DFT results

Ga6AlN7 (R3m) / HSE06 / calculated bandgap 3.22 eV
CsCaBN2 (I-4m2) / HSE06 / calculated bandgap 1.56 eV
ordered Mg0.5Cd0.25Zn0.25Se (P-4m2), +1% biaxial strain in the (110) plane / r²SCAN+D3(BJ) / calculated bandgap 2.13 eV
MgLa2Y (P4mm), +1.6% biaxial strain in the (001) plane / SOGGA / calculated bandgap 0.00 eV